Simulation summary

hybrid DFT (HSE06) predicts that BiGaO3 (Cm) (ε_biax = +1% in the (001) plane) has a calculated direct band gap of 4.326 eV, a strain energy Es of 1.359 meV/atom and a mean biaxial stress (tension positive) of 1.877 GPa. DFT-LDA gives Cs2K2OBr2 (I4/mmm) (lattice fixed to that of Cs2K2OI2) a calculated direct band gap of 1.139 eV. PET-MAD-S 1.6 (machine-learned potential) gives Ag4Sc (I4/m) a ΔHf of -0.19 eV/atom. hybrid DFT (HSE06) gives Cs2Sr2PBi (P4mm) (ε_biax = +1.5% in the (100) plane) a calculated E_gap of 1.41 eV. DFT (r2SCAN) predicts that BaZn2Si2 (P-3m1) has an average volume per atom of 23.5 Å³ per atom. DFT-LDA predicts that TaMo4 (I4/m) (+3.6% (001) biaxial strain, out-of-plane dimension fixed) has an average DOS within approximately ±0.2 eV of the Fermi level of 0.533 states/eV per atom. PET-OMat-S (machine-learned potential) gives Fe5Ni (P4/mmm) (+1.5% strain applied along the [001] axis) (remark: not the ground state; without LO-TO splitting) a highest Γ-point phonon frequency of 299 cm-1. vdW-DF3-opt2 predicts that In6N3S2O (C2/m) has an average volume per atom of 16.2 Å³ per atom. hybrid DFT (HSE06) gives Sr4SiGeO8 (F222) (applied [100]–[001] shear of +0.75%) a calculated E_gap of 5.35 eV. AM05 predicts that NaMgRhH6 (F-43m) has a softest optical mode frequency at q = 0 (negative if unstable) of 142.8 cm-1, a mean electronic dielectric constant ε∞ of 4.659, an orientationally averaged refractive index in the long-wavelength limit of 2.158 and a double refraction (ne − no) of 0.000. hybrid DFT (HSE06) predicts that Ti4Bi2Sb5As (Amm2) (-2.4% biaxial strain in the (010) plane) has a calculated E_gap of 0.00 eV. DFT (r2SCAN) gives YScCuIn (F-43m) a ρ_calc of 5.884 g/cc, a mean nearest-neighbor separation of 3.059 angstrom, an a of 7.064 angstrom and a mean distance d_avg of the 8 nearest atoms from the Cu site of 3.059 angstrom.